Calculated properties

rev-vdW-DF2 predicts that AlEt3 adsorbed on bare W(110) (coverage 0.88 per nm², intact) (remark: at best metastable, as a reacted form is lower in r2SCAN+rVV10) has a length of the shortest adsorbate-to-surface Al-W bond of 2.65 angstrom.